First-principles data

## Yb4As2O (I4/mmm, #139)
vdW-DF2 results
mean atomic volume: 23.7 A^3/atom

## NbWCu2Al4 (C2)
HSE06 results
formation energy from the elements: -0.11 eV per atom

## TaRh3B (tantalum rhodium boride) (Pm-3m, #221)
rSCAN results
DOS near EF (about ±0.2 eV): 1.291 states/eV per atom

## La3FeIn (Pm-3m)
r2SCAN-L results
DOS near EF (about ±0.2 eV): 0.872 states/eV per atom